Simulation summary

crystal; case; method; remark; result
melt-quenched amorphous InGaZnO4 (quench rate 270 K/ps); In atom (bonded to 5 O at 2.08 to 2.26 Å), sample 4, generated by quenching, no defect introduced; r2SCAN; "such values missed their lab check, which had only other elements; a learned potential made the glass"; "¹¹⁵In quadrupole coupling C_Q (eQV_zz/h) -186 MHz; asymmetry parameter of the nuclear quadrupole interaction 0.59"
HF + SiH(OH)(GeH3)(SiH3) → SiF(OH)(GeH3)(SiH3) + H2 (in water); 1 M in pure H2O, no dissociation, no explicit solvent waters; PBE0-D3(BJ)/SMD//B3LYP-D4; "checked against only a few measurements; the continuum hydrates HF too weakly"; Gibbs free energy of reaction at 25 °C -98.3 kJ/mol